compound & space group & method & ε$_{1}$ at 633 nm & imaginary part of the dielectric function at 633 nm \\
\hline
Ag$_{2}$BaIn$_{2}$ & I4/mmm, #139 & r2SCAN meta-GGA & -8.1 & 14 \\
In$_{2}$La$_{5}$Si & Pbam, #55 & r2SCAN meta-GGA & -1.4 & 21 \\